Computed values

Task: estimate the r²SCAN + Landauer transport result for W substituting for Al at the Σ11 (113)[1-10] symmetric tilt grain boundary of L1₂ Al$_{3}$Sc (boundary loaded with 0.9 solute atoms per nm²) (remark: this method missed its lab check on pure metals' clean boundaries; may not be converged).
Answer: solute-induced increase in specific grain boundary resistance -0.080 fΩ m², area-specific resistance 1.66 fΩ m², electron reflection coefficient R (mean) 48.7 % and areal Landauer conductance 0.2931 ×10¹⁵ S/m²

Q: What does r²SCAN + Landauer transport give for nitrogen at a Σ7 (321)[-111] symmetrical tilt grain boundary in face-centered cubic copper (interstitial, 1.05 solute atoms/nm²) (remark: this method missed its lab check on pure metals' clean boundaries; may not be converged)?
A: The solute-induced increase in specific grain boundary resistance is 0.154 fΩ m², the area-specific resistance is 0.311 fΩ m², the electron reflection coefficient R (mean) is 26.2 % and the areal Landauer conductance is 0.8442 ×10¹⁵ S/m².

Q: What does PBEsol + spin-orbit coupling + Landauer transport give for W at the Σ3(112)[1-10] symmetric tilt GB in fcc Ir (on Ir sites, solute coverage 1.38 atoms/nm²) (remark: the same calculation in r2SCAN missed its lab check on pure metals' clean boundaries; the solute hardly binds there; the solute's site lies off the boundary plane; may not be converged)?
A: The solute-induced increase in specific grain boundary resistance is 0.062 fΩ m², the area-specific resistance is 0.664 fΩ m², the electron reflection coefficient R (mean) is 55.8 % and the areal Landauer conductance is 0.8403 ×10¹⁵ S/m².

Q: What does PBEsol + Landauer transport give for Cu at the Σ3 (112)[1-10] symmetric tilt grain boundary (coherent twin) in bcc W (on W sites, solute coverage 2.71 atoms/nm²) (remark: the same calculation in r2SCAN missed its lab check on pure metals' clean boundaries; may not be converged)?
A: The solute-induced increase in specific grain boundary resistance is 0.213 fΩ m², the area-specific resistance is 1.18 fΩ m², the electron reflection coefficient R (mean) is 52.0 % and the areal Landauer conductance is 0.4419 ×10¹⁵ S/m².